Computed values

formula & symmetry & case & functional & mean outward shift of the defect site's first shell of neighbours [Å] & largest shift of a host atom [Å] \\
\hline
Y$_{3}$Au$_{2}$Ga & P4/mmm, tetragonal & neutral Ga on the Au site (Ga$_{Au}$), 24-atom host supercell & DFT-r2SCAN & 0.003 & 0.175 \\